Q: What does r2SCAN shifted to the HSE06 gap give for LiBiSe2 [R-3m]?
A: The calculated optical absorption onset relative to Eg is 0.45 eV, the direct optical absorption onset E_onset at 10 μm⁻¹ is 2.49 eV, the absorption coefficient at 589 nm from direct transitions is 1.3 per μm and the ideal solar conversion efficiency of a 0.5 micron thick PV cell without phonon-assisted absorption is 20.6 %.

Q: What does r2SCAN+rVV10 shifted to the HSE06 gap give for Na2HgCdBr6 [R3]?
A: The calculated optical absorption onset relative to Eg is 0.30 eV, the direct optical absorption onset E_onset at 10 μm⁻¹ is 3.31 eV, the absorption coefficient at 589 nm from direct transitions is 0.00 per μm and the ideal solar conversion efficiency of a 0.5 micron thick PV cell without phonon-assisted absorption is 7.7 %.